Calculated properties

MnFe2Ni8 (C2/m) | MEAM (force field) | shear modulus (Hill average): 76.24 GPa | Young's modulus (Hill average): 200.3 GPa | Poisson's ratio (Hill average): 0.314 | longitudinal speed of sound in a polycrystal: 5.745 km/s | transverse speed of sound in a polycrystal: 2.994 km/s | elastic Debye temperature: 444.6 K